Computed values

* Sr2CaLaNi8 in R3m, at 4 GPa: DFT-r2SCAN near-Fermi-level density of states (DOS, window half-width ≈ 0.4 eV) 0.691 states/eV per atom
* Sr2AgMg in P21/m: DFT-r2SCAN mean Mg-site bond distance (CN = 2) 2.824 Å
* fluorite-type AuIn2, -1.5% uniaxial strain along [111]: WC near-Fermi-level density of states (DOS, window half-width ≈ 0.2 eV) 0.347 states/eV per atom, ⟨v_F⟩ 11.39 10⁵ m/s
* AuInSe2 in R-3m: DFT (LDA) cell volume per atom 21.6 Å^3/atom
* KMn2F7 in Cmmm: DFT-PBEsol cell volume per atom 13.2 Å^3/atom
* C10H6Cl2N4 in P-1: HSE06+D3 calculated bandgap energy 2.54 eV
* Cr4Fe2AlGa in Pmmn, -1% biaxial strain in the (010) plane: DFT-r2SCAN near-Fermi-level density of states (DOS, window half-width ≈ 0.4 eV) 0.712 states/eV per atom, average in-plane stress (tensile positive) -5.134 GPa
* MnPt2Al in Cmmm: rVV10 (remark: not the ground state) calculated bandgap energy 0.00 eV